First-principles data

crystal & symmetry & experimental value & method & shear elastic modulus [GPa] & Young's modulus of elasticity [GPa] & lateral contraction ratio ν & crystal density [g/cm3] & bulk modulus of elasticity [GPa] & universal elastic anisotropy index \\
\hline
BaLaPt2Zn2 & P-3m1 & - & r2SCAN & 13.8 & 38.9 & 0.40 & 9.07 & 64.6 & 1.0 \\
monoclinic Ge2SbTe4 & C2/m & Ge2SbTe4 (NaCl type, metastable, Fm-3m): density = 6.23 g/cm³ (film, X-ray reflectometry) & r2SCAN+rVV10 & 17.0 & 44.8 & 0.31 & 6.12 & 39.7 & 0.64 \\
ZrIn3 & I4/mmm & - & r2SCAN & 49.6 & 124 & 0.25 & 8.12 & 84.0 & 0.11 \\
monoclinic Cr2TaTe6 (chromium tantalum telluride) & C2/m & - & r2SCAN+rVV10 & 14.9 & 38.5 & 0.29 & 7.03 & 28.8 & 2.2 \\
monoclinic Y6Pt2Te3Se & C2/m & - & r2SCAN+rVV10 & 32.7 & 84.9 & 0.30 & 7.12 & 69.3 & 0.66 \\
trigonal Mg4ZnIn7 intermetallic & P-3m1 & - & r2SCAN & 14.2 & 38.8 & 0.36 & 5.76 & 46.9 & 0.68 \\
orthorhombic Cu2SnSe2S & Cmc21 & - & r2SCAN & 26.3 & 69.5 & 0.32 & 5.44 & 65.4 & 0.36 \\
tetragonal YIr4Zn8 intermetallic & I4/mmm & - & r2SCAN & 64.6 & 169 & 0.31 & 11.4 & 145 & 1.6 \\